Calculated properties

compound; symmetry; case; method; remark; result
YScGa₄N₆; No. 8; Zn_Ga center (site 2 of 2), with 25% zinc; LDA; -; "total magnetization of the cell 0.965 Bohr magnetons; largest atomic spin magnetic moment 0.299 Bohr magnetons"
Sc₃In₃AlN₇; No. 8; V_Sc⁰ center (site 2 of 3), 28-atom supercell; LDA; doubtful: the moment doesn't fit the electron count, so bands are partly filled on this k-mesh; "total magnetization of the cell 0.605 Bohr magnetons; largest atomic spin magnetic moment 0.191 Bohr magnetons"
fluorite-type SrCl₂; No. 225; Se_Cl center, with 25% selenium; PBEsol; -; "total magnetization of the cell 1 Bohr magnetons; largest atomic spin magnetic moment 0.600 Bohr magnetons"
SnGe₃Si₂N₈; No. 6; Al_Ge center (site 2 of 3), 1 of 6 replaced; r2SCAN; doubtful; total magnetization of the cell 0.993 Bohr magnetons
C; No. 166; V_C⁰ center (site 1 of 2), 36-atom supercell; SCC-DFTB+LJ (tight binding); doubtful: the moment doesn't fit the electron count, so bands are partly filled on this k-mesh; "total magnetization of the cell 1.621 Bohr magnetons; largest atomic spin magnetic moment 0.394 Bohr magnetons"
GeSi₂O₆; No. 5; V_Ge⁰ center, 36-atom supercell; WC; -; "total magnetization of the cell 4 Bohr magnetons; largest atomic spin magnetic moment 0.853 Bohr magnetons"
Sr₂MgB₂S₆; No. 12; N_S center (3-fold site), 1 of 18 replaced; PBE; -; "total magnetization of the cell 1 Bohr magnetons; largest atomic spin magnetic moment 0.793 Bohr magnetons"
InGaO₃; No. 8; Hg_In center (6-fold site), 1 of 6 replaced; PBEsol; -; "total magnetization of the cell 1 Bohr magnetons; largest atomic spin magnetic moment 0.213 Bohr magnetons"
Ga₂BAs₃; No. 156; Bᵢ⁰ center, 24-atom supercell; rev-vdW-DF2; doubtful; "total magnetization of the cell 0.001 Bohr magnetons; largest atomic spin magnetic moment 0.000 Bohr magnetons"
Sr₂Co₂O₅; No. 123; N_O center (site 2 of 2), with 20% nitrogen; PBE; -; "total magnetization of the cell 4.311 Bohr magnetons; largest atomic spin magnetic moment 1.763 Bohr magnetons"
ordered Zr₀.₅Ti₀.₅O₂; No. 119; Sc_Ti center, 1-in-5 doping, with -1% equibiaxial strain parallel to (001); PBEsol; -; "total magnetization of the cell 1 Bohr magnetons; largest atomic spin magnetic moment 0.185 Bohr magnetons"
Li5SbO5; C2/m; neutral Li vacancy (site 2 of 3), 33-atom cell; PBE; -; "total magnetization of the cell 1 Bohr magnetons; largest atomic spin magnetic moment 0.119 Bohr magnetons"